DFT results

Ba2Pt9Ga16 [Immm] | DFT (r2SCAN) | plasma frequency: 4.18 eV | rms Fermi velocity: 5.82 ×10⁵ m/s | resistivity times mean free path: 17.8 ×10⁻¹⁶ Ω m² | lowest plasma frequency: 2.58 eV | highest plasma frequency: 6.15 eV | resistivity times mean free path along best axis: 8.92 ×10⁻¹⁶ Ω m²
K3CePu3Se8 [R-3m, #166] | r²SCAN+rVV10 | plasma frequency: 0.23 eV | rms Fermi velocity: 0.22 ×10⁵ m/s | resistivity times mean free path: 275 ×10⁻¹⁶ Ω m² | lowest plasma frequency: 0.03 eV | highest plasma frequency: 0.28 eV | resistivity times mean free path along best axis: 187 ×10⁻¹⁶ Ω m²
HfRh6Al5 [Cmmm] | DFT (r2SCAN) | plasma frequency: 3.80 eV | rms Fermi velocity: 5.07 ×10⁵ m/s | resistivity times mean free path: 18.6 ×10⁻¹⁶ Ω m² | lowest plasma frequency: 3.02 eV | highest plasma frequency: 4.70 eV | resistivity times mean free path along best axis: 10.9 ×10⁻¹⁶ Ω m²
Y3Ni8Ag [R3m, #160] | DFT (r2SCAN) | plasma frequency: 2.72 eV | rms Fermi velocity: 2.51 ×10⁵ m/s | resistivity times mean free path: 18.3 ×10⁻¹⁶ Ω m² | lowest plasma frequency: 2.62 eV | highest plasma frequency: 2.77 eV | resistivity times mean free path along best axis: 17.6 ×10⁻¹⁶ Ω m²
SrAuInGa2 [Imm2, #44] | DFT (r2SCAN) | plasma frequency: 5.69 eV | rms Fermi velocity: 9.31 ×10⁵ m/s | resistivity times mean free path: 14.4 ×10⁻¹⁶ Ω m² | lowest plasma frequency: 5.48 eV | highest plasma frequency: 5.79 eV | resistivity times mean free path along best axis: 13.5 ×10⁻¹⁶ Ω m²
Ba4PdPt3 [Pmm2, #25] | DFT (r2SCAN) | plasma frequency: 0.93 eV | rms Fermi velocity: 3.73 ×10⁵ m/s | resistivity times mean free path: 230 ×10⁻¹⁶ Ω m² | lowest plasma frequency: 0.73 eV | highest plasma frequency: 1.19 eV | resistivity times mean free path along best axis: 151 ×10⁻¹⁶ Ω m²
PdCu6Ge2 [Immm] | DFT (r2SCAN) | plasma frequency: 5.42 eV | rms Fermi velocity: 7.98 ×10⁵ m/s | resistivity times mean free path: 14.3 ×10⁻¹⁶ Ω m² | lowest plasma frequency: 3.42 eV | highest plasma frequency: 7.21 eV | resistivity times mean free path along best axis: 8.66 ×10⁻¹⁶ Ω m²
Mg2AgAl2 [C2/m, #12] | DFT (r2SCAN) | plasma frequency: 6.84 eV | rms Fermi velocity: 10.2 ×10⁵ m/s | resistivity times mean free path: 11.6 ×10⁻¹⁶ Ω m² | lowest plasma frequency: 4.99 eV | highest plasma frequency: 7.77 eV | resistivity times mean free path along best axis: 9.43 ×10⁻¹⁶ Ω m²
Ta6RhPt5 [Immm, #71] | DFT (r2SCAN) | plasma frequency: 5.98 eV | rms Fermi velocity: 6.38 ×10⁵ m/s | resistivity times mean free path: 9.53 ×10⁻¹⁶ Ω m² | lowest plasma frequency: 5.76 eV | highest plasma frequency: 6.13 eV | resistivity times mean free path along best axis: 9.06 ×10⁻¹⁶ Ω m²
Zr2Zn3 [Cmcm, #63] | DFT (r2SCAN) | plasma frequency: 3.00 eV | rms Fermi velocity: 2.94 ×10⁵ m/s | resistivity times mean free path: 17.1 ×10⁻¹⁶ Ω m² | lowest plasma frequency: 1.51 eV | highest plasma frequency: 3.90 eV | resistivity times mean free path along best axis: 10.6 ×10⁻¹⁶ Ω m²
Ba8PdAu2P [P2/m, #10] | DFT (r2SCAN) | plasma frequency: 1.52 eV | rms Fermi velocity: 2.41 ×10⁵ m/s | resistivity times mean free path: 54.6 ×10⁻¹⁶ Ω m² | lowest plasma frequency: 1.23 eV | highest plasma frequency: 1.73 eV | resistivity times mean free path along best axis: 45.1 ×10⁻¹⁶ Ω m²
Ba2GeN2 [Cmce, #64] | DFT (r2SCAN) | plasma frequency: 0.74 eV | rms Fermi velocity: 2.81 ×10⁵ m/s | resistivity times mean free path: 262 ×10⁻¹⁶ Ω m² | lowest plasma frequency: 0.37 eV | highest plasma frequency: 1.05 eV | resistivity times mean free path along best axis: 143 ×10⁻¹⁶ Ω m²
SrAgAlGe2 [I-4m2, #119] | DFT (r2SCAN) | plasma frequency: 3.56 eV | rms Fermi velocity: 5.26 ×10⁵ m/s | resistivity times mean free path: 22.7 ×10⁻¹⁶ Ω m² | lowest plasma frequency: 3.43 eV | highest plasma frequency: 3.63 eV | resistivity times mean free path along best axis: 21.7 ×10⁻¹⁶ Ω m²
BaPt2Al3 [C2/m, #12] | DFT (r2SCAN) | plasma frequency: 3.56 eV | rms Fermi velocity: 5.27 ×10⁵ m/s | resistivity times mean free path: 22.0 ×10⁻¹⁶ Ω m² | lowest plasma frequency: 2.23 eV | highest plasma frequency: 4.87 eV | resistivity times mean free path along best axis: 12.3 ×10⁻¹⁶ Ω m²
GdAuSn [P63mc] | DFT (r2SCAN) | plasma frequency: 1.48 eV | rms Fermi velocity: 4.02 ×10⁵ m/s | resistivity times mean free path: 124 ×10⁻¹⁶ Ω m² | lowest plasma frequency: 1.09 eV | highest plasma frequency: 1.63 eV | resistivity times mean free path along best axis: 118 ×10⁻¹⁶ Ω m²
InCr4S8 [F-43m] | DFT (r2SCAN) | plasma frequency: 0.67 eV | rms Fermi velocity: 0.59 ×10⁵ m/s | resistivity times mean free path: 68.4 ×10⁻¹⁶ Ω m² | spin polarisation of current: 100 %